First-principles data

non-crystalline Ta3N5, reaction Ta-N + H2O → Ta-OH + H-N of one molecule with one Ta-N bond, for one 2.06 Å Ta–N bond chosen for its low-energy transition state, attacked Ta coordinated by 6 N, leaving N by 3 Ta, Ta–N–Ta angles 103° and 119° to that bond / transition-state theory on r2SCAN+rVV10 (remark: not checked against measurements; a learned potential made the glass; other bonds change too; the search is unsure in glasses with a metal; the attacked bond doesn't fully break; no tunnelling or back reaction) / log10(r/s⁻¹) for the per-bond rate r at 400 °C and an equilibrium gas pressure of 1 bar 7.3 / log10(r/s⁻¹) for the per-bond rate r at 900 °C and an equilibrium gas pressure of 1 bar 6.4
bare TiN(100), bis(tert-butylimido)bis(dimethylamido)molybdenum adsorbed on a full inhibitor layer of bis(dimethylamino)dimethylsilane (bound by SiMe2(NMe2)2 → SiC4H12N* + C2H6N*; 1.1 per nm²), 1.78 nm² cell, gas at 10 Pa / transition-state theory on r2SCAN+rVV10 (remark: not checked against measurements; with estimated vibrations) / log10(θ) at adsorption-desorption equilibrium for the intact molecule, 250 °C, reactions ignored -8.0
OH-terminated amorphous Ta2O5 (4.7 OH nm⁻²), reaction O-H* + HfCl4 → O-HfCl3* + HCl at a full inhibitor layer of bis(dimethylamino)dimethylsilane (bound by SiMe2(NMe2)2 + H* → SiC4H12N* + C2H7N; 3.1 per nm²), less one molecule per cell,, A = 1.27 nm², P = 10 Pa / transition-state theory on rev-vdW-DF2//r2SCAN+rVV10 (remark: not checked against measurements; one patch of a glass that a learned potential made; other bonds change too; the slab has a lower form; with estimated vibrations) / common logarithm of the net per-site reaction rate in s⁻¹ at 150 °C, competition from other reactions ignored 0.8 / common logarithm of the net per-site reaction rate in s⁻¹ at 250 °C, competition from other reactions ignored 0.5 / common logarithm of the net per-site reaction rate in s⁻¹ at 350 °C, competition from other reactions ignored 0.3
amorphous Si3N4 with 4.3 NH2 and 4.3 NH per 100 Å² of surface, reaction N-H* + Ru(EtCp)(dmpd) → N-Ru(EtCp)* + Hdmpd (Ru(EtCp)(dmpd) = (2,4-dimethylpentadienyl)(ethylcyclopentadienyl)ruthenium) at a full inhibitor layer of acetic acid (bound by AcOH + NH2* → C2H3O2* + NH3; 4.3 per nm²), A = 1.16 nm², P = 10 Pa / transition-state theory on HSE06-D3(BJ)//r2SCAN+rVV10 (remark: not checked against measurements; from a constrained structure, not a true saddle; its edge-sharing tetrahedra may be unusually reactive; one patch of a glass that a learned potential made; the slab has a lower form; with estimated vibrations) / Arrhenius activation energy for reaction from the adsorbed state (250 °C) 3.18 eV / log10 of the first-order rate constant for reaction of the adsorbed species, in s⁻¹, at 250 °C -16.4 / log10 of the back-reaction rate constant in s⁻¹ at 250 °C -0.7 / log10 of the reaction probability at 250 °C -26.7
reaction H2O* + I* → HI* + OH* on the Al/Ir-terminated IrAl(110) surface / rev-vdW-DF2 (remark: this method missed its lab check; the saddle is mainly another motion than the bond's breaking) / Ea relative to separately adsorbed reactants 1.30 eV
gas-phase reaction HfCpCl3 + Si(OH)2(OSiH3)2 → Hf(OSi(OH)(OSiH3)2)Cl3 + CpH, second reactant: a molecular model of a geminal silanol; surface modeled: silica / ωB97X-D3(BJ) (remark: the new group bends back onto the metal, which a surface may not allow) / S(products) − S(reactants) at 298 K and 1 bar -25.3 J/(mol K) / zero-point vibrational energy contribution to the heat of reaction -1.6 kJ mol⁻¹
wurtzite Al0.67Sc0.33N with B on 16.7% of the cation sites, (0001) film at +2% biaxial strain, one quasi-random Al24Sc16B8N48 cell / r2SCAN+rVV10 (remark: not checked against measurements) / unit-cell parameter a 3.282 angstrom / c-axis lattice parameter 4.749 angstrom
the gas-phase dissociation InPhCl2⁻ → InPhCl + Cl⁻ / ωB97M-V//ωB97X-D3(BJ) (remark: not checked against measurements) / 0 K dissociation energy 2.14 eV
gas-phase dissociative electron attachment e⁻ + InH2(NMe2) → InH2 + NMe2⁻ / B2GP-PLYP-D3(BJ)//ωB97X-D3(BJ) (remark: not checked against measurements) / thermochemical onset at 0 K 2.32 eV
a-In-Ga-O (cation ratio In:Ga = 3:1), O atom (bonded to 3 In; 2.58 Å from the defect) at interstitial H (charge -1; as H on metal; nearest metals In at 1.8 Å, In at 1.9 Å, Ga at 3.1 Å, In at 3.2 Å and In at 3.4 Å) / HSE06 on r2SCAN geometries (remark: such values missed their lab check; a learned potential made the glass; usually not the lowest form at this charge; includes a lasting rearrangement of the glass) / oxygen-17 quadrupolar coupling C_Q -4.28 MHz
wet-etch step in which HF and H3O⁺ in water jointly break the Si-O bond of the SiO2 cluster model Si(OSiH3)2(OH)-OH, extra explicit H2O: 3, etchant: 1 mol/L, preassociated, mechanism: associative / PBE0-D3(BJ)/SMD//B3LYP-D4 (remark: this method missed its lab check) / ΔG(separated reactants → reactant complex) at 25 °C 20.9 kJ mol⁻¹ / Gibbs free energy difference ΔG at 25 °C of transition state 1 (Si-F formation accompanied by H transfer) with respect to the sum of the isolated reactants 73.2 kJ mol⁻¹ / ΔG for forming the first intermediate, an adduct, from the separate reactants at 25 °C 50.1 kJ mol⁻¹ / ΔG(IM2) relative to isolated reactants (adduct, T = 25 °C) 40.5 kJ mol⁻¹ / Gibbs energy ΔG at 25 °C of the third intermediate (an adduct) referenced to infinitely separated reactants 44.2 kJ mol⁻¹ / ΔG for forming the fourth intermediate, an adduct, from the isolated reactants at 25 °C 27.8 kJ mol⁻¹
polar orthorhombic (Pca21) Hf0.5Zr0.5O2 with Bi on 18.8% of the cation sites and compensating vacancies on 4.69% of the O sites, stress-free, one quasi-random Hf13Zr13Bi6O61 cell, lowest unconstrained path found for polarization reversal in 32 formula units / DFT (LDA) (remark: not checked against measurements) / switching barrier Eb 46.6 meV per formula unit
In-Ga-Zn oxide (amorphous, 4:2:3 metal atomic ratio), O atom (bonded to 4 Zn; 3.37 Å from the defect) at an O vacancy holding one H (charge -1; as H on metal; the missing O was bonded to 1 In, 1 Ga and 1 Zn; nearest metals Zn at 1.8 Å, In at 1.8 Å, In at 2.8 Å, In at 2.9 Å and Ga at 3.1 Å) / DFT-r2SCAN (remark: such values missed their lab check; a learned potential made the glass; metals trap two of the electrons, and in HSE06 such forms are almost never as stable as charge +1) / oxygen-17 quadrupolar coupling C_Q -3.10 MHz / EFG asymmetry parameter η 0.48
freestanding (10-10)-oriented film of wurtzite ZnO (P63mc, 6 cation layers thick), both in-plane lattice parameters strained by +2%, bare faces / one-shot HSE06 on r2SCAN+rVV10 orbitals and geometries (remark: this method missed its lab check; the k-mesh can miss a band edge) / IP (bulk VBM, average of both sides) 7.17 eV
B + Os system (two neutral atoms in free space), lowest-energy electronic solution found, interaction potential in units of the bare nucleus–nucleus Coulomb energy / scalar-relativistic r2SCAN (remark: not checked against measurements) / Coulomb screening function at an internuclear distance of 0.5 Å 0.0538 / Coulomb screening function at an internuclear distance of 0.6 Å 0.0360
Ce-substituted Pca2₁ Hf0.5Zr0.5O2, 3.12% of cation sites, zero stress, single Zr16Hf15CeO64 SQS, homogeneous polarization switching via the tetragonal phase / DFT-r2SCAN (remark: not checked against measurements) / switching barrier Eb 54.6 meV per formula unit / energy difference between the reversed and initial states at fixed dopant positions 0.2 meV per formula unit / Ps along c (ΔP/2) 50.7 μC/cm²
Rh6MgP4 (P-6m2), r2SCAN-optimized geometry / r2SCAN with spin–orbit coupling / resistivity–mean free path product for transport along a, constant-λ approximation 24.4 ×10⁻¹⁶ Ω m² / ρλ along the c axis at constant λ 24.9 ×10⁻¹⁶ Ω m² / ρ×λ figure of merit (constant mean free path, from the isotropic average of the conductivity tensor) 24.5 ×10⁻¹⁶ Ω m²
In-Ga-Zn oxide (amorphous, 2:1:2 metal atomic ratio), In atom (bonded to 6 O; to 5 O without the defect; 3.90 Å from the defect) at an O vacancy holding two H (charge 0; as two H on metals; the missing O was bonded to 2 In, 1 Ga and 1 Zn; nearest metals Zn at 1.9 Å, In at 2.2 Å, Ga at 2.3 Å, In at 2.6 Å and Zn at 3.1 Å) / HSE06 on r2SCAN geometries (remark: such values missed their lab check, which had only other elements; a learned potential made the glass; includes a lasting rearrangement of the glass) / ¹¹⁵In quadrupolar coupling constant C_Q 211 MHz
F-43m GaAs host with beryllium incorporated at 1.56% of the gallium lattice positions (3.4×10²⁰ cm⁻³), periodically doped with neutral impurities, r2SCAN cell parameters from before doping, excluding SOC / TASK on r2SCAN geometries (remark: not checked against measurements) / root-mean-square matrix element for hole scattering by dopants, multiplied by the cell volume, at wavevector transfer 0.48 Å⁻¹ and 0.20 eV from the band edge 23 eV Å³
gas-phase dissociation GeH2(PMe3) → GeH(PMe3) + H / ωB97M-V//ωB97X-D3(BJ) (remark: not checked against measurements) / bond cleavage energy at 0 K 2.96 eV
gas-phase dissociation SiMe(SiH3) → SiMe + SiH3 / PBE0-D3(BJ)//ωB97X-D3(BJ) (remark: not checked against measurements) / bond cleavage energy at 0 K 2.52 eV
surface reaction CHCHCHC(C)CH(a) → CHCHCH(a) + CHCC(a) over Ni-terminated Ni2Si(100) (δ phase, axes b < a < c) / optB88-vdW//rev-vdW-DF2 (remark: the same calculation in rev-vdW-DF2 missed its lab check) / activation barrier relative to the adsorbed reactant 1.64 eV
Mo(CO)6* on NH-precovered Mo(110), 4.6 NH nm⁻², cell cross-section 1.75 nm^2 / rev-vdW-DF2 / Bader charge on the adsorbate (net) -3.31 e / ΔΦ_ads 0.68 eV / highest harmonic wavenumber of the adsorbate 1985 cm^-1
the gas-phase dissociative ionization e⁻ + SiHEt → SiH + C2H5⁺ + 2 e⁻ / ωB97M-V//ωB97X-D3(BJ) (remark: not checked against measurements) / thermochemical onset at 0 K 11.00 eV
yttrium replacing aluminum paired with oxygen replacing nitrogen at the 180-degree domain wall on (10-10) in wurtzite AlN, {10-10} inversion domain boundary, IDB* structure, charge state q = +1, defect at (0.333, 0.667, 0) and (-0.333, 0.333, 0) in fractions of the nonpolar parent cell, defect coverage one per 93 Å² / LDA on r2SCAN+rVV10 geometries (remark: not checked against measurements; uncorrected for its images' field, which can attract the wall) / energy of attraction between the defect and the domain wall (negative if they repel) 0.217 eV / magnitude of the defect energy difference between the two domains 0.000 eV
alpha-quartz SiO2 (P3221), B on Si's site next to F on O's site, charge -1, spin 1/2, about C1 symmetry, nucleus: O with 2 Si at 1.60 to 1.65 Å, 1.65 Å from the atom with the most spin, the higher in isotropic coupling's size of 2 such / r2SCAN on HSE06 geometries (remark: this charge is never the stable one; in a test radical the isotropic part was over 25% off the all-electron value) / ¹⁷O isotropic hyperfine coupling constant -62.1 MHz / ¹⁷O dipolar hyperfine coupling T (A∥ = a_iso + 2T) -5.38 MHz
the reaction C2H4* → 2 CH2* on Al3Ti(110) / non-spin-polarized r2SCAN+rVV10//rev-vdW-DF2 in VASP (remark: the same calculation in rev-vdW-DF2 missed its lab check; these minima needn't be the lowest) / Ea,fwd (from the adjacent pre-TS minimum) 1.016 eV / ETS − E(local minimum just after the TS) 1.369 eV
an isolated pair of neutral Al and Se atoms, lowest electronic state found, spin-unrestricted / scalar-relativistic Hartree-Fock (remark: unlike r2SCAN's) / N↑ − N↓ at 0.35 Å separation 1
baddeleyite-type HfO2, C_O-H_i complex, charge 0, spin 1/2, on the O site with 3 Hf at a mean 2.08 Å, about C1 symmetry, nucleus: O with 4 Hf at 2.15 to 2.26 Å, 2.86 Å from the atom with the most spin / DFT-HSE06 (remark: this charge is never the stable one) / p-orbital spin population in the atom's PAW sphere 0.021 electrons
the gas-phase dissociation allyl⁺ → CH2CHCH + H⁺, parent molecule: allyl radical / ωB97M-V//ωB97X-D3(BJ) (remark: not checked against measurements) / 0 K dissociation energy 10.10 eV
Ge cluster model Ge(OH)3-GeH3 undergoing Ge-Ge oxidation by HO2⁻ in water, 3 more waters included explicitly, 1 mol dm⁻³ etchant, oxidation proceeds stepwise / r2SCAN-D4/SMD//B3LYP-D4 (remark: this method missed its lab check) / ΔG(separated reactants → reactant complex) at 25 °C -0.2 kJ mol⁻¹ / Gibbs free energy of the first transition state (Ge-O bond formation) relative to the separated reactants at 25 °C 20.0 kJ mol⁻¹ / G_rel of the intermediate (adduct, 25 °C, separated reactants as reference) -1.0 kJ mol⁻¹ / ΔG(TS2) vs. separated reactants (Ge–O forming, Ge–Ge and O–O breaking, 2 H transfers, 25 °C) 22.9 kJ mol⁻¹ / relative Gibbs energy of the post-reaction complex (25 °C, separated reactants as zero) -366.0 kJ mol⁻¹
Al2O3-covered Si(001), Si atom (bonded to 3 Si at 2.38 to 2.43 Å; 0.0 Å from the defect's centre; 0.2 Å into the Si from the interface) at a Si dangling bond (backed by three Si) (charge -1; 0.2 Å into the Si from the interface) in a stack / r2SCAN ΔSCF on HSE06 geometries (remark: atoms' shifts narrowly missed their lab check; one small model of the interface; the frozen core made Si's shifts 12% too large in test molecules) / Si 2p binding energy shift with respect to the average in the interior of defect-free silicon -1.32 eV